We ran PBEsol on SnSi2O6 [No. 5] and found that its volume is 14.2 A^3/atom. We ran PBEsol+D3(BJ) on AlGaSbAs [No. 25] and found that its volume is 25.1 A^3/atom.